Computed values

orthorhombic PdAuAg<sub>2</sub> (space group Pmm2, No. 25) by EAM (force field) => shear modulus (Hill average) 38.08 GPa, Young's modulus (Hill average) 104.9 GPa, Poisson's ratio (Hill average) 0.377, longitudinal speed of sound in a polycrystal 3.817 km/s, transverse speed of sound in a polycrystal 1.697 km/s, elastic Debye temperature 224.9 K
orthorhombic Li<sub>4</sub>Cl<sub>3</sub>Br (space group Cmmm, No. 65), uniaxial strain ε = -3% along [100] by PBE => energy relative to the unstrained cell 3.162 meV/atom, uniaxial stress, positive in tension -1.711 GPa